{"compound": "the reaction ZnI* → Zn* + I* on Mo(110)", "method": "harmonic transition-state theory on r²SCAN+rVV10//rev-vdW-DF2", "remark": "the same calculation in rev-vdW-DF2 missed its lab check on barriers; a bond is so stretched that an adsorbate may be little more than its pieces", "log10 of the rate constant of the forward reaction in s⁻¹ at 200 °C": 11.8, "log10 of the rate constant of the forward reaction in s⁻¹ at 300 °C": 11.9, "log10 of the rate constant of the forward reaction in s⁻¹ at 400 °C": 11.9}
{"compound": "the reaction Ru(CH3)F4* → RuF4* + CH3* on Al/Ru-terminated RuAl(110)", "method": "harmonic transition-state theory on optB88-vdW//rev-vdW-DF2", "remark": "the same calculation in rev-vdW-DF2 missed its lab check on barriers; the barrier may be far too high, as the top wasn't joined to the reactant; no saddle, as the path falls straight to the products", "log10 of the rate constant of the forward reaction in s⁻¹ at 200 °C": 5.8, "log10 of the rate constant of the forward reaction in s⁻¹ at 300 °C": 6.9, "log10 of the rate constant of the forward reaction in s⁻¹ at 400 °C": 7.7, "common logarithm of the rate constant of the back reaction in s⁻¹ per site, at 300 °C and unit coverages": 3.8}
{"compound": "reaction SiH(CH3)3* → SiH(CH3)2* + CH3* on Ir(111) precovered with 2.5 Me-amd per nm²", "system": "1.61 nm² cell, Me-amd: N,N'-dimethylacetamidinate", "method": "harmonic transition-state theory on optB88-vdW//rev-vdW-DF2", "remark": "the same calculation in rev-vdW-DF2 missed its lab check on clean surfaces' barriers; may be too fast, as any rise to the separated fragments isn't counted", "log10 of the rate constant of the forward reaction in s⁻¹ at 200 °C": -9.9, "log10 of the rate constant of the forward reaction in s⁻¹ at 300 °C": -6.2, "log10 of the rate constant of the forward reaction in s⁻¹ at 400 °C": -3.7, "log10 of the reactive sticking coefficient at 300 °C, neglecting site blocking by the layer": -16.1}
{"compound": "the reaction Ti(CH3CH(CH3)O)2N* → Ti(CH3CH(CH3)O)N* + CH3CH(CH3)O* on N/Ti-terminated TiN(100)", "method": "harmonic transition-state theory on rev-vdW-DF2", "remark": "this method missed its lab check on barriers", "log10 of the rate constant of the forward reaction in s⁻¹ at 200 °C": -6.1, "log10 of the rate constant of the forward reaction in s⁻¹ at 300 °C": -3.0, "log10 of the rate constant of the forward reaction in s⁻¹ at 400 °C": -0.7, "common logarithm of the rate constant of the back reaction in s⁻¹ per site, at 300 °C and unit coverages": 9.2}
{"compound": "N(CH3)2* → CH3N* + CH3* on D0₂₃ ZrAl3(110) (Al-terminated)", "method": "harmonic transition-state theory on rev-vdW-DF2", "remark": "this method missed its lab check on barriers", "log10 of the rate constant of the forward reaction in s⁻¹ at 200 °C": -7.3, "log10 of the rate constant of the forward reaction in s⁻¹ at 300 °C": -3.5, "log10 of the rate constant of the forward reaction in s⁻¹ at 400 °C": -0.8, "common logarithm of the rate constant of the back reaction in s⁻¹ per site, at 300 °C and unit coverages": -6.6}
{"compound": "Ta(HI)(NH)I4* dissociation into Ta(NH)I4* + HI* on the nitrogen-terminated (10-11) surface of ε-TaN", "method": "harmonic transition-state theory on r²SCAN+rVV10//rev-vdW-DF2", "remark": "the same calculation in rev-vdW-DF2 missed its lab check on barriers; further bonds break past the saddle", "log10 of the rate constant of the forward reaction in s⁻¹ at 200 °C": 12.2, "log10 of the rate constant of the forward reaction in s⁻¹ at 300 °C": 12.2, "log10 of the rate constant of the forward reaction in s⁻¹ at 400 °C": 12.3}
{"compound": "the reaction Rh(cod)(Cp)* → Rh(cyclo[CCH2CH2CHCHCH2CH2CH])(Cp)* + H* on Rh(211) precovered with 11.2 H per nm²", "system": "1.78 nm² cell, cod: 1,5-cyclooctadiene", "method": "harmonic transition-state theory on r²SCAN+rVV10//rev-vdW-DF2", "remark": "the same calculation in rev-vdW-DF2 missed its lab check on clean surfaces' barriers; an adsorbate's ring lies on the surface, and has nearly left its metal; the barrier may be too high, as the path starts above the reactants' lowest state; the slab's lower magnetic state isn't used; may be too fast, as any rise to the separated fragments isn't counted", "log10 of the rate constant of the forward reaction in s⁻¹ at 200 °C": 4.0, "log10 of the rate constant of the forward reaction in s⁻¹ at 300 °C": 5.4, "log10 of the rate constant of the forward reaction in s⁻¹ at 400 °C": 6.5}
{"compound": "elementary step Al(CH2CHCH2)I* + * → AlI* + CH2CHCH2* on Al-terminated Ni2Al3(10-11)", "method": "harmonic transition-state theory on r²SCAN+rVV10//rev-vdW-DF2", "remark": "the same calculation in rev-vdW-DF2 missed its lab check on barriers", "log10 of the rate constant of the forward reaction in s⁻¹ at 200 °C": 4.3, "log10 of the rate constant of the forward reaction in s⁻¹ at 300 °C": 5.9, "log10 of the rate constant of the forward reaction in s⁻¹ at 400 °C": 7.1, "common logarithm of the rate constant of the back reaction in s⁻¹ per site, at 300 °C and unit coverages": 4.6}
{"compound": "reaction Al(CH3CH(CH2)CH3)3Cl* + Cu* → Al(CH3CH(CH2)CH3)2Cl* + Cu(CH3CH(CH2)CH3)* on Al/Cu-terminated θ-CuAl2(101)", "method": "harmonic transition-state theory on optB88-vdW//rev-vdW-DF2", "remark": "the same calculation in rev-vdW-DF2 missed its lab check on barriers; only an estimate, as no saddle converged", "log10(k_f/s⁻¹) at 200 °C, per site at unit coverages": 6.7, "log10(k_f/s⁻¹) at 300 °C, per site at unit coverages": 7.9, "log10(k_f/s⁻¹) at 400 °C, per site at unit coverages": 8.7}
{"compound": "the reaction cyclo[C(CH3)(SiH2)CHCHCHCH]* → cyclo[C(CH3)(SiH)CHCHCHCH]* + H* on Si-terminated ZrSi2(021) (axes c < a < b)", "method": "harmonic transition-state theory on optB88-vdW//rev-vdW-DF2", "remark": "the same calculation in rev-vdW-DF2 missed its lab check on barriers; the barrier may be too low, as DFT didn't follow the whole path", "log10 of the rate constant of the forward reaction in s⁻¹ at 200 °C": 9.0, "log10 of the rate constant of the forward reaction in s⁻¹ at 300 °C": 10.0, "log10 of the rate constant of the forward reaction in s⁻¹ at 400 °C": 10.7, "common logarithm of the rate constant of the back reaction in s⁻¹ per site, at 300 °C and unit coverages": 8.4}
{"compound": "surface reaction cyclo[CH(SiH3)CHCHCHCH](ads) → Cp(ads) + SiH3(ads) on Si-terminated HfSi(210) (b < c < a setting)", "method": "harmonic transition-state theory on RPBE//rev-vdW-DF2", "log10 of the rate constant of the forward reaction in s⁻¹ at 200 °C": 9.2, "log10 of the rate constant of the forward reaction in s⁻¹ at 300 °C": 9.9, "log10 of the rate constant of the forward reaction in s⁻¹ at 400 °C": 10.5, "common logarithm of the rate constant of the back reaction in s⁻¹ per site, at 300 °C and unit coverages": 4.4, "log10 of the reaction probability per incident gas molecule at 300 °C": -3.7}
{"compound": "surface reaction N(CH3)2(a) → CH3NCH2(a) + H(a) on the Si termination of NbSi2(10-12) in the presence of 13.7 preadsorbed Si atoms per nm²", "system": "supercell area of 1.53 nm²", "method": "harmonic transition-state theory on rev-vdW-DF2", "remark": "this method missed its lab check on clean surfaces' barriers; the surface itself rearranges; the layer rearranges into a higher form than its reference, and a lower one may exist; the layer has a lower arrangement that the search missed", "log10 of the rate constant of the forward reaction in s⁻¹ at 200 °C": 1.0, "log10 of the rate constant of the forward reaction in s⁻¹ at 300 °C": 3.0, "log10 of the rate constant of the forward reaction in s⁻¹ at 400 °C": 4.5}
{"compound": "reaction Ru(MeCp)2* → Ru(MeCp)* + (MeCp)* on Ru(0001) precovered with 10.1 H per nm²", "system": "supercell area of 1.59 nm²", "method": "harmonic transition-state theory on rev-vdW-DF2", "remark": "this method missed its lab check on clean surfaces' barriers; the search may have missed a lower arrangement of the layer; DFT didn't follow the whole path; may be too fast, as any rise to the separated fragments isn't counted", "log10 of the rate constant of the forward reaction in s⁻¹ at 200 °C": -1.9, "log10 of the rate constant of the forward reaction in s⁻¹ at 300 °C": 0.6, "log10 of the rate constant of the forward reaction in s⁻¹ at 400 °C": 2.4, "log10 of the reactive sticking coefficient at 300 °C, neglecting site blocking by the layer": -7.0}
{"compound": "the reaction RuCl* → Ru* + Cl* on Ru/Si-terminated CsCl-type RuSi(110) precovered with 14.4 Si per nm²", "system": "0.97 nm² cell", "method": "harmonic transition-state theory on r²SCAN+rVV10//rev-vdW-DF2", "remark": "the same calculation in rev-vdW-DF2 missed its lab check on clean surfaces' barriers; an adsorbed state may be short-lived; the surface itself rearranges", "log10 of the rate constant of the forward reaction in s⁻¹ at 200 °C": 11.5, "log10 of the rate constant of the forward reaction in s⁻¹ at 300 °C": 11.7, "log10 of the rate constant of the forward reaction in s⁻¹ at 400 °C": 11.8}
{"compound": "reaction Hf(CH3)2(NH3)Cp2* → Hf(CH3)2Cp2* + NH3* on Hf/N-terminated HfN(100)", "method": "harmonic transition-state theory on optB88-vdW//rev-vdW-DF2", "remark": "the same calculation in rev-vdW-DF2 missed its lab check on barriers; an adsorbate's ring lies on the surface, and has nearly left its metal; no saddle was found on the path", "log10 of the rate constant of the forward reaction in s⁻¹ at 200 °C": 4.7, "log10 of the rate constant of the forward reaction in s⁻¹ at 300 °C": 6.5, "log10 of the rate constant of the forward reaction in s⁻¹ at 400 °C": 7.7}
{"compound": "reaction NiCp(NO)* → Ni(cyclo[CCHCHCHCH])(NO)* + H* on Ni-terminated δ-Ni2Si(100) (axes b < a < c) precovered with 4.8 I per nm²", "system": "supercell area of 1.05 nm²", "method": "harmonic transition-state theory on rev-vdW-DF2", "remark": "this method missed its lab check on clean surfaces' barriers; may be too fast, as any rise to the separated fragments isn't counted", "log10 of the rate constant of the forward reaction in s⁻¹ at 200 °C": 0.0, "log10 of the rate constant of the forward reaction in s⁻¹ at 300 °C": 2.3, "log10 of the rate constant of the forward reaction in s⁻¹ at 400 °C": 3.9, "log10 of the reactive sticking coefficient at 300 °C, neglecting site blocking by the layer": -3.2}
{"compound": "AlH(CH3)2* → Al(CH3)2* + H* on Al/Sc-terminated Al3Sc(111) with 2.5 acac per nm²", "system": "2.03 nm² cell, acac: acetylacetonate", "method": "harmonic transition-state theory on RPBE//rev-vdW-DF2", "remark": "the layer rearranges into a higher form than its reference, and a lower one may exist", "log10 of the rate constant of the forward reaction in s⁻¹ at 200 °C": 13.0, "log10 of the rate constant of the forward reaction in s⁻¹ at 300 °C": 13.1, "log10 of the rate constant of the forward reaction in s⁻¹ at 400 °C": 13.1, "common logarithm of the rate constant of the back reaction in s⁻¹ per site, at 300 °C and unit coverages": 8.0, "log10 of the reactive sticking coefficient at 300 °C, neglecting site blocking by the layer": -0.3}
{"compound": "reaction AlH(acac)* → AlH* + acac* on Al-terminated NiAl(100)", "system": "acac: acetylacetonate", "method": "harmonic transition-state theory on rev-vdW-DF2", "remark": "this method missed its lab check on barriers", "log10 of the rate constant of the forward reaction in s⁻¹ at 200 °C": 4.8, "log10 of the rate constant of the forward reaction in s⁻¹ at 300 °C": 6.3, "log10 of the rate constant of the forward reaction in s⁻¹ at 400 °C": 7.4, "common logarithm of the rate constant of the back reaction in s⁻¹ per site, at 300 °C and unit coverages": 4.7}
{"compound": "elementary step SiH3Cl* → SiH3* + Cl* on Si-terminated WSi2(112) (tetragonal phase) at an initial Cl* coverage of 8.0 nm⁻²", "system": "supercell area of 1.24 nm²", "method": "harmonic transition-state theory on r²SCAN+rVV10//rev-vdW-DF2", "remark": "the same calculation in rev-vdW-DF2 missed its lab check on clean surfaces' barriers; the surface itself rearranges; the layer has a lower arrangement that the search missed; may include a further rebuilding of the surface", "log10 of the rate constant of the forward reaction in s⁻¹ at 200 °C": -12.9, "log10 of the rate constant of the forward reaction in s⁻¹ at 300 °C": -8.7, "log10 of the rate constant of the forward reaction in s⁻¹ at 400 °C": -5.7}
{"compound": "reaction AlH2(Me-amd)* → AlH(Me-amd)* + H* on Co(0001)", "system": "Me-amd: N,N'-dimethylacetamidinate", "method": "harmonic transition-state theory on RPBE//rev-vdW-DF2", "remark": "the barrier may be too low, as DFT didn't follow the whole path", "log10 of the rate constant of the forward reaction in s⁻¹ at 200 °C": 13.0, "log10 of the rate constant of the forward reaction in s⁻¹ at 300 °C": 13.1, "log10 of the rate constant of the forward reaction in s⁻¹ at 400 °C": 13.1, "common logarithm of the rate constant of the back reaction in s⁻¹ per site, at 300 °C and unit coverages": -2.3, "log10 of the reaction probability per incident gas molecule at 300 °C": -2.6}
{"compound": "SiH3N(CH3)2* → N(CH3)2* + SiH3* on I-precovered, Si-terminated Mo3Si(110) (5.9 I/nm²)", "system": "supercell area of 1.35 nm²", "method": "harmonic transition-state theory on rev-vdW-DF2", "remark": "this method missed its lab check on clean surfaces' barriers; the layer rearranges into a higher form than its reference, and a lower one may exist; may be too fast, as any rise to the separated fragments isn't counted", "log10 of the rate constant of the forward reaction in s⁻¹ at 200 °C": -13.6, "log10 of the rate constant of the forward reaction in s⁻¹ at 300 °C": -9.5, "log10 of the rate constant of the forward reaction in s⁻¹ at 400 °C": -6.7, "log10 of the reactive sticking coefficient at 300 °C, neglecting site blocking by the layer": -22.7}
{"compound": "SiCl4* → SiCl3* + Cl* over Si-terminated CoSi2(111) in the presence of 1.8 PF3 per nm²", "system": "supercell area of 1.12 nm²", "method": "harmonic transition-state theory on RPBE//rev-vdW-DF2", "remark": "may be too fast, as any rise to the separated fragments isn't counted; the reactant is unbound in this method, so this means little", "log10 of the rate constant of the forward reaction in s⁻¹ at 200 °C": -4.7, "log10 of the rate constant of the forward reaction in s⁻¹ at 300 °C": -1.7, "log10 of the rate constant of the forward reaction in s⁻¹ at 400 °C": 0.4}
{"compound": "reaction H2* → 2 H* on Al/Ir-terminated IrAl(110) precovered with 2.9 N(CH3)2 per nm²", "system": "supercell area of 1.02 nm²", "method": "harmonic transition-state theory on optB88-vdW//rev-vdW-DF2", "remark": "the same calculation in rev-vdW-DF2 missed its lab check on clean surfaces' barriers; the saddle is mainly another motion than the bond's breaking", "log10 of the rate constant of the forward reaction in s⁻¹ at 200 °C": 9.2, "log10 of the rate constant of the forward reaction in s⁻¹ at 300 °C": 9.7, "log10 of the rate constant of the forward reaction in s⁻¹ at 400 °C": 10.0, "common logarithm of the rate constant of the back reaction in s⁻¹ per site, at 300 °C and unit coverages": 0.8, "log10 of the reactive sticking coefficient at 300 °C, neglecting site blocking by the layer": -1.9}
{"compound": "PF* → F* + P* on Pt(111)", "method": "harmonic transition-state theory on optB88-vdW//rev-vdW-DF2", "remark": "the same calculation in rev-vdW-DF2 missed its lab check on barriers", "log10 of the rate constant of the forward reaction in s⁻¹ at 200 °C": -0.1, "log10 of the rate constant of the forward reaction in s⁻¹ at 300 °C": 2.2, "log10 of the rate constant of the forward reaction in s⁻¹ at 400 °C": 3.8, "common logarithm of the rate constant of the back reaction in s⁻¹ per site, at 300 °C and unit coverages": 11.3}
{"compound": "the reaction Mo((CH3)3CN)2(N(CH3)2)2* → Mo((CH3)3CN)(N(CH3)2)2* + (CH3)3CN* on Si-terminated tetragonal MoSi2(112) precovered with 4.8 Cl per nm²", "system": "1.65 nm² cell", "method": "harmonic transition-state theory on optB88-vdW//rev-vdW-DF2", "remark": "the same calculation in rev-vdW-DF2 missed its lab check on clean surfaces' barriers; the surface itself rearranges; the layer rearranges into a higher form than its reference, and a lower one may exist; only an estimate, as no saddle converged; may be too fast, as any rise to the separated fragments isn't counted", "log10 of the rate constant of the forward reaction in s⁻¹ at 200 °C": -13.7, "log10 of the rate constant of the forward reaction in s⁻¹ at 300 °C": -9.4, "log10 of the rate constant of the forward reaction in s⁻¹ at 400 °C": -6.3, "log10 of the reactive sticking coefficient at 300 °C, neglecting site blocking by the layer": -18.6}